Calculated properties

Crystal; System; Theory; d_min(B–Ta) [angstrom]
atomic B on the Si-terminated TaSi2(10-12) surface; 1.0 B atoms/nm², most stable site; rev-vdW-DF2; 2.43
single B-for-Ta substitution 0.6 Å deep in the N-terminated ε-TaN(10-11) slab; B shifts off the site during geometry optimization; rev-vdW-DF2; 2.31